Computed values

hybrid DFT (HSE06) gives BaAgHgGa$_{3}$ (P6$_{3}$/mmc) a bulk elastic modulus of 50 GPa.

DFT (r2SCAN) predicts that a (3 1 1)-oriented surface of PtAg$_{3}$ (Pm$\bar{3}$m) (7.3 Å thin film) has a surface formation energy of 1.32 J m⁻².